First-principles data

## NiSi2P3 in Imm2, No. 44
r2SCAN results
ΔHf: -0.3 eV atom⁻¹

## Zr3Mo2Al3B in P-62m
r2SCAN results
ΔHf: -0.2 eV atom⁻¹

## Mg6HgGa2 in P-62m
r2SCAN results
ΔHf: -0.2 eV atom⁻¹

## Na5Si(PO4)3 in R-3, No. 148
PBEsol results
ΔHf: -2.3 eV atom⁻¹

## Au3NbSe4 in P-43m
r2SCAN results
ΔHf: -0.4 eV atom⁻¹

## Sc2Os6C in Fm-3m, No. 225
LDA results
ΔHf: 0.0 eV atom⁻¹

## half-Heusler LiMgP
r2SCAN results
ΔHf: -0.9 eV atom⁻¹

## CaCd2As2 in P-3m1, No. 164
r2SCAN results
ΔHf: -0.7 eV atom⁻¹

## Zn2Si5O12 in P1, No. 1
r2SCAN results
ΔHf: -2.7 eV atom⁻¹

## cotunnite-type EuCl2
r²SCAN+rVV10 results
ΔHf: -2.8 eV atom⁻¹
experimental value: formation enthalpy -824 kJ/mol (298 K)

## Ba3CaMoO7 in Cmcm, No. 63
r2SCAN results
ΔHf: -2.9 eV atom⁻¹

## BaTe3 in P-421m
optB86b-vdW results
ΔHf: -1.0 eV atom⁻¹

## Sr2CaCl6 in P-62m, No. 189
r2SCAN results
ΔHf: -2.8 eV atom⁻¹

## TiNb2Re in F-43m
r2SCAN results
ΔHf: -0.2 eV atom⁻¹

## Ca3MgSi2 in Pmn21, No. 31
r²SCAN+rVV10 results
ΔHf: -0.5 eV atom⁻¹

## NaSc(SO4)2 in C2/m
r2SCAN results
ΔHf: -2.2 eV atom⁻¹

## CsSn(CO3)F in P-6m2, No. 187
r2SCAN results
ΔHf: -1.8 eV atom⁻¹

## Li4Sr3Ge2Sb2 in Immm, No. 71
r²SCAN+rVV10 results
ΔHf: -0.8 eV atom⁻¹

## Y2FeH6 in Fm-3m, No. 225
r2SCAN results
ΔHf: -0.5 eV atom⁻¹

## SrY4Se5 in R-3m
r²SCAN+rVV10 results
ΔHf: -2.1 eV atom⁻¹

## ZrO(OH)2·6H2O in Pm, no spin
r²SCAN+rVV10 results
ΔHf: -1.4 eV atom⁻¹

## CuIn2Te3Br in P1
r²SCAN+rVV10 results
ΔHf: -0.4 eV atom⁻¹

## BaNb2O5 in I41/amd, No. 141
PBEsol results
ΔHf: -2.8 eV atom⁻¹

## KMgCl3 in P4/mbm, No. 127
r2SCAN results
ΔHf: -2.2 eV atom⁻¹

## Rb2SrBeI6 in Cmc21
r2SCAN results
ΔHf: -1.5 eV atom⁻¹

## ScMo3C4 in Pm-3m, No. 221
PBE results
ΔHf: -0.1 eV atom⁻¹

## RhBe6 in P-6m2, No. 187
r2SCAN results
ΔHf: -0.3 eV atom⁻¹

## K4Ca3(CO3)5 in P-62m, No. 189
r2SCAN results
ΔHf: -2.2 eV atom⁻¹

## TiSeS in P-3m1, No. 164
r²SCAN+rVV10 results
ΔHf: -1.4 eV atom⁻¹

## RbCl3 in R-3m, No. 166
r²SCAN+rVV10 results
ΔHf: -1.3 eV atom⁻¹

## LaGaAl in P-6m2, No. 187
LDA results
ΔHf: -0.6 eV atom⁻¹

## ScAlO3 in R3c, No. 161
r²SCAN+rVV10 results
ΔHf: -3.6 eV atom⁻¹